{"compound": "benzotriazole adsorbed on fluorinated monoclinic HfO2(-111), with 18.3 F per nm²", "system": "non-dissociative adsorption, θ = 0.76 nm⁻²", "method": "r²SCAN+rVV10", "remark": "the surface is metastable, as it has a lower form; a bond of the surface opens", "energy cost of deforming the surface to its adsorbed geometry [eV]": 1.57, "adsorbate deformation energy [eV]": 0.09, "interaction term of the adsorption energy, with adsorbate and surface in their deformed geometries [eV]": -3.38, "ΔE_c,nl on adsorption (nonlocal dispersion term) [eV]": -0.55}
{"compound": "CHF₃ adsorption complex on an amorphous SiO₂ surface carrying Si-CH₃ groups (4.1 groups/nm²)", "system": "non-dissociative adsorption, θ = 0.69 nm⁻²", "method": "r²SCAN+rVV10", "remark": "one small patch, and a learned potential made the glass", "energy cost of deforming the surface to its adsorbed geometry [eV]": 0.01, "adsorbate deformation energy [eV]": 0.00, "interaction term of the adsorption energy, with adsorbate and surface in their deformed geometries [eV]": -0.42, "ΔE_c,nl on adsorption (nonlocal dispersion term) [eV]": -0.21, "zero-point vibrational energy difference upon adsorption [eV]": 0.01, "highest adsorbate harmonic frequency [cm⁻¹]": 3142}
{"compound": "Hf(NEtMe)4 adsorbed on hydroxylated α-Al2O3(0001), with 15.3 bridging OH per nm²", "system": "non-dissociative adsorption, θ = 0.73 nm⁻²", "method": "r²SCAN+rVV10", "energy cost of deforming the surface to its adsorbed geometry [eV]": 0.04, "adsorbate deformation energy [eV]": 0.28, "interaction term of the adsorption energy, with adsorbate and surface in their deformed geometries [eV]": -1.38, "ΔE_c,nl on adsorption (nonlocal dispersion term) [eV]": -0.81}
{"compound": "Pt(MeCp)Me3 adsorbed on Si(100)-(2×1), with one F on each dimer atom", "system": "coverage 0.85 per nm², intact", "method": "r²SCAN+rVV10", "energy cost of deforming the surface to its adsorbed geometry [eV]": 0.05, "adsorbate deformation energy [eV]": 0.01, "interaction term of the adsorption energy, with adsorbate and surface in their deformed geometries [eV]": -0.57, "ΔE_c,nl on adsorption (nonlocal dispersion term) [eV]": -0.41}